- Au3CuTe4 (space group C2/m): r2SCAN+rVV10 density ρ 10.32 g/cm3, energy above the lowest-energy combination of other phases 169 meV atom⁻¹, cohesive energy Ec 3.11 eV/atom, DOS at the Fermi level 0.49 per eV per atom
- Cu15K13Te14 (space group P3): optB86b-vdW E_form -0.54 eV/atom